Calculated properties

GGA-PBEsol run on Ge2BiSbTe6 in Cm finished: mean separation ⟨d⟩ between bismuth and its 6 closest neighbors = 3.116 Å, mean separation ⟨d⟩ between antimony and its 6 closest neighbors = 3.068 Å
HSE06+D3 run on ScBiSb2S3Te3 in Pm finished: mean separation ⟨d⟩ between bismuth and its 6 closest neighbors = 3.010 Å, mean separation ⟨d⟩ between scandium and its 6 closest neighbors = 2.756 Å